First-principles data

| compound | space group | theory | remark | energy of mixing from PbSe and GeSe in the I4/mmm structure [meV/atom] |
|---|---|---|---|---|
| PbGe3Se4 | I4/mmm | r2SCAN meta-GGA | doubtful: it includes the strain energy of another functional's geometry | 53.98 |